| compound | case | method | remark | shortest Al-O bond distance [Å] | maximum bond distance r_max(Al–O) [Å] | d(Al–Cl_ads) [Å] |
|---|---|---|---|---|---|---|
| clean α-Al2O3(0001) slab | surface Al atom (bonded to 3 O, and to Cl of the adsorbate; 0.4 Å above the adsorbate-free surface's top heavy atom; one of 3 alike) beside reacted NbCl5 (split into Cl4Nb (on Al and O) and Cl (on Al)), coverage 0.73 × 10¹⁴ cm⁻² | r2SCAN+rVV10 | other products may be lower | 1.70 | 1.81 | 2.24 |